- orthorhombic ordered Sn$_{0.5}$Ge$_{0.5}$Se$_{0.5}$S$_{0.5}$ (space group Pmc2$_{1}$), temperature: 900, bands: hse06, carriers: holes, doping: 19: perturbation theory (r2SCAN) high-frequency dielectric constant used as input to AMSET 13.2
- hexagonal cesium manganese oxide (Cs$_{6}$MnO$_{4}$) (space group P6$_{3}$mc): r2SCAN+U maximum local magnetic moment 3.97 Bohr magnetons, saturation magnetization 0.00 T, energetic preference for ferromagnetism over the lowest-lying alternative ordering -1 meV per magnetic atom
- MnCN2 (space group R-3m): r2SCAN maximum local magnetic moment 4.19 Bohr magnetons, saturation magnetization 0.00 T, energetic preference for ferromagnetism over the lowest-lying alternative ordering -65 meV per magnetic atom
- CdZnGe2AsP3 (space group P1): HSE06 calculated energy gap 1.6 eV
- rhombohedral cobalt nickel zinc silicide (CoNi$_{4}$Zn$_{2}$Si$_{8}$) (space group R$\bar{3}$m), spin-orbit: if heavy: anisotropic Eliashberg theory in r2SCAN r2SCAN superconducting critical temperature from the anisotropic Eliashberg equations with any spin–orbit coupling (SOC) correction applied 0.7 K
- tetragonal ordered Hg$_{0.5}$Zn$_{0.5}$Se (space group P4$_{1}$22): r2SCAN density ρ 6.37 g/cm3, decomposition energy (negative if stable) 84 meV per atom, atomization energy per atom 2.22 eV/atom
- orthorhombic ZnSnN2 (space group Pna21), temperature: 300: r2SCAN+rVV10 max. principal κ$_{L}$ (300 K, BTE, r2SCAN) 49.39 W/(m·K), isotropic average of the lattice thermal conductivity tensor at 300 K without isotopic disorder (phonon Boltzmann equation, r2SCAN meta-GGA) 56.73 W/(m·K), four-phonon contribution to the total scattering rate of heat-carrying phonons at 300 K (BTE, r2SCAN) 5.6 %, phonon MFP at 50% of cumulative κ$_{L}$ at 300 K from the Boltzmann transport equation with r2SCAN 274.1 nm, lattice thermal conductivity along the a axis at 300 K from the Boltzmann transport equation with r2SCAN 47.18 W/(m·K), κ$_{L}$ along b at 300 K (r2SCAN, phonon BTE) 47.76 W/(m·K)
- Tc₂GaAlGe₂ (space group P4mm), (110) facet: r2SCAN γ$_{surf}$ 1.9 J/m²
- ReRuOsB6 (space group Ama2), gap: HSE06: r2SCAN, with independent particles thickness giving an optical density (OD) of 3 at a wavelength of 193 nm 44 nm, n (film, λ = 193 nm) 2.20, film k at 193 nm 2.35
- hexagonal intermetallic TmRe$_{2}$ (space group P6$_{3}$/mmc): isotropic Eliashberg theory in r2SCAN isotropic Eliashberg T$_{c}$ (r2SCAN) 3.5 K
- orthorhombic lanthanum platinum oxide (LaPtO) (space group Cmcm): LDA magnetic moment 0.0 μ_B/atom
- tetragonal CuAlGeSiAs$_{4}$ (space group I$\bar{4}$): HSE06 volume 22 Å^3/atom
- trigonal sodium strontium nitride (Na$_{2}$Sr$_{2}$N) (space group P$\bar{3}$m1), (0001)-oriented surface, terminated at a different atomic plane: r2SCAN γ$_{surf}$ 0.3 J/m²
- rhombohedral LaCu$_{2}$CmO$_{4}$ (space group R$\bar{3}$m): r2SCAN+U rigidity modulus 27 GPa, E 75 GPa
- monoclinic SiP$_{4}$SeCl$_{2}$ (space group P2$_{1}$/c): DD-r2SCANH with spin-orbit coupling calculated energy gap 1.9 eV
- BaLaThCu3Bi4 (space group Cc): r2SCAN+rVV10 rigidity modulus 43 GPa, E 107 GPa